Computed values

BN (space group F-43m), Be on B's site next to S on N's site, charge 0, atom: Be with 3 N at 1.61 Å and 1 S at 1.85 Å, part of the defect
functional: HSE06 ΔSCF on r²SCAN geometries
remark: such values missed their lab check, which had only other elements
core-level Be 1s binding-energy shift (relative to Be on B's site at charge -1): 0.83 eV